## orthorhombic perovskite terbium orthoferrite
HSE06 results
remark: 4f moments left out
net magnetic moment μ: 0.00 μ_B/atom

## orthorhombic BaCaSi (Pnma)
HSE06 results
theoretical minimum vertical gap between the valence and conduction bands: 0.66 eV
theoretical band gap with SOC: 0.66 eV

## tetragonal CeTc4P2 (P42/mnm)
r2SCAN results
remark: the magnetic order is undecided
highest magnetic moment on any atom: 0.49 μB
μ0M: 0.00 T
Fermi-level spin polarization magnitude: 0.00 %
energy advantage of parallel spin alignment over the best alternative arrangement: -3 meV per magnetic atom

## AlAs3O6 (Cc)
r2SCAN+rVV10 results
theoretical VBM–CBM gap: 4.20 eV